DFT results

[RPBE//rev-vdW-DF2] the reaction BH3* → BH2* + H* on Mo(321) precovered with 3.0 (CH3)3CN per nm², 1.67 nm² cell (remark: the layer has a lower arrangement that the search missed; counts from the reactant's rearranged layer; the search may have missed a lower arrangement of the layer; the clean surface's cell may differ in width): energy of the transition state less that on the clean surface, both relative to the gas = -0.08 eV
[RPBE//r²SCAN+rVV10] Ru(10-10) with a terrace F density of 1.1 per nm², etch step *RuO + *F → RuOF(g) (the Ru is an adatom, and takes F from the terrace), cell area 0.92 nm² (remark: not checked against measurements; its electronic state is in doubt; r2SCAN+rVV10's magnetism here may be an artefact; the open-shell product is less sure): reaction energy (to the separated products) = 4.69 eV, desorption energy of the gaseous product (from its lowest adsorbed form found) = 5.01 eV
[r²SCAN+rVV10 on r²SCAN geometries] interstitial Y in H-free amorphous SiOC at 9% C, net charge +1, mean of the cells (remark: not checked against measurements; the glass is a bond-switching model; charge or spin leaves the guest in some cells; an electronic state is unsure; a lower path may be missing): barrier to migrate 10 Å from its lowest site = 3.45 eV
[r2SCAN] Ti2AlN (P63/mmc), Pd migration by the vacancy mechanism, on Al's site, paired with a vacancy of Al: Bader charge of Pd (in the lowest state) = -1.97 e, magnetic moment of Pd (in the lowest state) = 0.03 μB, relaxation volume (in the lowest state) = 0.1 Å³, shortest Pd-Ti distance (in the lowest state) = 2.81 Å, shortest Pd-Al distance (in the lowest state) = 2.83 Å
[DD-r²SCAN + one-dimensional multiphonon theory with HSE06 coupling] AlN, substitutional Os on the Al site (Os_Al), μ_tot(q = -1) = 2 μB, μ_tot(q = -2) = 3 μB (remark: a lower electronic state was found; the carrier changes its orbital on the way; such values missed their lab check badly, and real capture can be far faster): direct multiphonon capture cross-section at 300 K (electron capture at charge -1) = 2.5e-17 cm²
[PBEsol on r²SCAN geometries] MoP (P-6m2), Be migration by the vacancy mechanism, on Mo's site, paired with a vacancy of Mo, rich limits set by the pure elements or spontaneous vacancies, ignoring other compounds (remark: the same calculation in r2SCAN missed its lab check; a structure wasn't relaxed in its final electronic state; an upper bound; diffusion in real samples may be far faster): activation energy of diffusion with equilibrium vacancies (Mo-rich) = 6.15 eV, activation energy of diffusion with equilibrium vacancies (P-rich) = 4.63 eV
[ωB97M-V/C-PCM//B3LYP-D4] H3PO4-mediated Si–N bond scission by water at the SiF2-NH unit of the SiF2NH(SiH2NH)2 ring (silicon nitride cluster model, aqueous phase), microsolvated by 3 extra waters, 1 mol/L etchant, associative route, not the most favorable path found (remark: this method missed its lab check; the vibrations don't confirm a saddle; ωB97M-V's Si-N barriers are far below those from measured etch rates): Gibbs energy barrier at 25 °C (largest rise from the reactants or any minimum reached first) = 86.5 kJ/mol
[HSE06 on r²SCAN geometries] In-Zn-O in the amorphous phase (In:Zn at. ratio 5:1), O atom (bonded to 2 In and 2 Zn; 2.77 Å from the defect) at an O vacancy with one H 2.3 Å away (charge -1; as H on metal; the missing O was bonded to 1 In and 2 Zn; the metals nearest to the vacant site are Zn at 1.5 Å, Zn at 1.6 Å, In at 1.8 Å, In at 3.0 Å and In at 3.7 Å) (remark: such values missed their lab check; a learned potential made the glass; it may ionize in a larger cell; metals trap two of the electrons, and in HSE06 such forms are almost never as stable as charge +1; the sign means little, as η is near 1): quadrupole coupling C_Q of ¹⁷O = -2.81 MHz
[LAK ΔSCF on r²SCAN geometries] In-Zn-O in the amorphous phase (In:Zn at. ratio 1:2), undefected (remark: such values missed their lab check; a learned potential made the glass): change in the mean binding-energy difference O 1s less Zn 2p (relative to crystalline ZnO, highest of 7 quenched samples) = -0.44 eV, scatter (1σ) of the change in the mean binding-energy difference O 1s less Zn 2p (over 7 quenched samples) = 0.06 eV
[transition-state theory with Eckart tunneling on r²SCAN-D4//ωB97X-D3(BJ)] vapor-phase reaction of the amidinate Ir(Me-amd)(CO)2 with CH4 yielding IrH(Me-amd)(CH3)(CO)2, Me-amd: N,N'-dimethylacetamidinate (remark: the same calculation in ωB97M-V missed its lab check on rates; may be far slower at low pressure): log10 of the rate constant in cm³ molecule⁻¹ s⁻¹ (100 °C, high-pressure limit) = -32.6, log10 of the rate constant in cm³ molecule⁻¹ s⁻¹ (200 °C, high-pressure limit) = -28.4, log10 of the rate constant in cm³ molecule⁻¹ s⁻¹ (300 °C, high-pressure limit) = -25.6, log10 of the rate constant in cm³ molecule⁻¹ s⁻¹ (400 °C, high-pressure limit) = -23.6
[DD-PBE0 on HSE06 geometries] monoclinic ZrO2, substitutional Ga on the Zr site paired with substitutional Nb on the Zr site (Ga_Zr–Nb_Zr), charge -1, spin 1/2, about C1 symmetry, nucleus: Nb with 7 O at 1.99 to 2.28 Å, part of the defect and with the most spin (remark: transition-metal guests' couplings missed their lab check; the orbital term is left out, and may be large): axial ⁹³Nb hyperfine coupling b (A∥ = a + 2b) = 107 MHz
[HSE06 ΔSCF] amorphous Hf0.5Zr0.5O2 on amorphous SiO2, Zr atom (bonded to 6 O at 2.03 to 2.63 Å; 4.4 Å from the defect's centre; 6.0 Å into the amorphous Hf0.5Zr0.5O2 from the interface) at interstitial H (charge +1; 4.6 Å into the amorphous Hf0.5Zr0.5O2 from the interface) in a stack (remark: atoms' shifts narrowly missed their lab check; one small model of the interface): core-level Zr 3d binding-energy shift (relative to the mean line inside the amorphous Hf0.5Zr0.5O2 without the defect) = 0.47 eV